[SevenNet-0+D3(BJ) (machine-learned potential)] PbCd₃Se₃S (No. 8): bulk elastic modulus = 39 GPa
[GGA-PBEsol] ordered PbS₀.₈Se₀.₂ (No. 12): bulk elastic modulus = 59 GPa
[PET-OMAD-S (machine-learned potential)] YHfGe (No. 129): bulk elastic modulus = 85 GPa
[GGA-PBEsol] Pd₆GeSi₂ (No. 189): bulk elastic modulus = 194 GPa
[MACE-MPA-0 (machine-learned potential)] NiZn2Si (I4/mmm): bulk elastic modulus = 128 GPa
[GGA-PBEsol] Li₃Nb₃Fe₂OsSn₃ (No. 44): bulk elastic modulus = 164 GPa
[GGA-PBEsol] Pd₃CuAg₂O₆ (No. 10): bulk elastic modulus = 151 GPa
[GGA-PBEsol] InAl₃AsSb₃ (No. 6): bulk elastic modulus = 54 GPa
[PET-OMat-S (machine-learned potential)] Sc2Co3Ir3B4 (Cmmm): bulk elastic modulus = 237 GPa
[PET-OMat-S (machine-learned potential)] SrAg₂Se₂ (No. 139): bulk elastic modulus = 50 GPa
[GGA-PBEsol] Cd2BeSeTe2 (Imm2): bulk elastic modulus = 50 GPa
[GGA-PBEsol] Sn₂ZnN (No. 12): bulk elastic modulus = 71 GPa